Computed values

A-site-ordered perovskite YMn₃Al₄O₁₂; r²SCAN (remark: not the ground state); calculated energy gap 2.69 eV
CdSe [P42/mnm], (001) surface, 4.3 Å film; HSE06; calculated energy gap 3.20 eV [expt.: bulk CdSe (phase not stated): band gap = 1.7 eV (bulk macrocrystals)]
(100)-oriented ZrNiCuSi₂ surface [I-4m2, #119], 5.6 Å film; HSE06; calculated energy gap 0.00 eV
(311)-oriented L12 Fe₃Pt surface [Pm-3m, #221], 5.5 Å film; HSE06; calculated energy gap 0.00 eV
(11-20)-oriented Ca₂LaN₂ surface [R-3m, #166], 5.5 Å film; r²SCAN; calculated energy gap 0.00 eV
ZrMo4 [I4/m], (100) surface, 7.2 Å film; HSEsol; calculated energy gap 0.00 eV
ordered Mg₀.₅Cd₀.₂₅Hg₀.₂₅Te₀.₅Se₀.₅ [P1, #1]; B3PW91; calculated energy gap 2.16 eV
(110)-oriented Ti₂WAl surface [P4/mmm, #123], 9.1 Å film; optB88-vdW; calculated energy gap 0.00 eV